Calculated properties

crystal  system  theory  remark  ²⁹Si isotropic hyperfine coupling constant [MHz]  anisotropic ²⁹Si hyperfine constant b (A∥ = a + 2b) [MHz]
elemental silicon  complex of the hydrogen interstitial and a tin substitutional, charge 0, spin 1/2, about C3v symmetry, nucleus: Si with 4 Si at 2.35 to 2.36 Å, 6.02 Å from the atom with the most spin, mean of 3 alike  DD-PBE0 on HSE06 geometries  this charge is never the stable one; sensitive to the k-mesh; rough, as it's sensitive to the k-mesh; the isotropic part lacks core polarization  -5.97  -1.56